Calculated properties

WSeTe (R3m), sheet, 2 layers | DFT-LDA (remark: doubtful) | ionization potential: 4.25 eV
Bi2Te2Se, isolated sheet | GGA-PBE | ionization potential: 5.37 eV